DFT results

Calculations on Heusler Ni2HfAl (Fm-3m, #225) with r2SCAN + Boltzmann transport (remark: this method missed its lab check) yield an electron-phonon resistivity ρe-ph at T = 295 K of 38.5 μΩ·cm and an electron-phonon resistivity ρe-ph at T = 373 K of 48.8 μΩ·cm.
Calculations on Ta (Im-3m) with PBEsol + Boltzmann transport yield an electron-phonon resistivity ρe-ph at T = 295 K of 12.1 μΩ·cm and an electron-phonon resistivity ρe-ph at T = 373 K of 15.5 μΩ·cm.